Calculated properties

RuCu3Al3 (No. 160), -1% strain applied along the [11-20] axis by AM05 => density of states N(E) averaged over approximately EF ± 0.2 eV 0.552 states/eV per atom
Ir3Zn4 (No. 166) by r2SCAN+rVV10 => density of states N(E) averaged over approximately EF ± 0.2 eV 0.586 states/eV per atom
Ca3ZnO (No. 221), +2% (110) biaxial strain, out-of-plane dimension fixed by HSE => density of states N(E) averaged over approximately EF ± 0.2 eV 0.438 states/eV per atom, strain energy Es 6.030 meV atom⁻¹, mean in-plane stress σ∥ (positive = tensile) 2.105 GPa
ordered Sr0.5Ca0.5Pt2Sb2 (No. 99), +1.5% (001) biaxial strain by r²SCAN (remark: doubtful) => density of states N(E) averaged over approximately EF ± 0.2 eV 0.492 states/eV per atom, strain energy Es 2.641 meV atom⁻¹
ScTaNb (P3m1) by LDA => density of states N(E) averaged over approximately EF ± 0.2 eV 1.219 states/eV per atom, average vF 2.939 10⁵ m/s
Cr4Co2CAs (P-3m1), on the lattice of Cr4Zn2CAs by LDA => density of states N(E) averaged over approximately EF ± 0.2 eV 1.227 states/eV per atom, largest local spin magnetic moment μ_spin 0.000 μ_B
Mg4RhPd2Ag (No. 166), +3% (11-20) biaxial strain by vdW-DF2 => density of states N(E) averaged over approximately EF ± 0.2 eV 0.410 states/eV per atom
B20 PtAl, +0.5% strain applied along the [110] axis by r2SCAN+SOC => density of states N(E) averaged over approximately EF ± 0.2 eV 0.191 states/eV per atom, strain energy Es 0.243 meV atom⁻¹, applied uniaxial stress (σ > 0 for tension) 1.062 GPa
Ni2Zn (No. 71) by PBEsol+SOC => density of states N(E) averaged over approximately EF ± 0.2 eV 1.214 states/eV per atom
Nb2MoCrN4 (No. 187) by HSE => density of states N(E) averaged over approximately EF ± 0.2 eV 0.319 states/eV per atom
MnCuCoAl (No. 216) by GGA-PBEsol => density of states N(E) averaged over approximately EF ± 0.2 eV 0.685 states/eV per atom, average vF 4.131 10⁵ m/s, degree of spin polarisation around EF -25.34 %, Voigt–Reuss–Hill shear modulus 61.19 GPa, isotropic Young's modulus in the Voigt–Reuss–Hill (VRH) scheme 163.3 GPa, elastic stiffness c11 187.4 GPa
ZrTaCrC (P-6m2) by BEEF-vdW => density of states N(E) averaged over approximately EF ± 0.2 eV 1.071 states/eV per atom, degree of spin polarisation around EF -0.91 %, largest local spin magnetic moment μ_spin 0.828 μ_B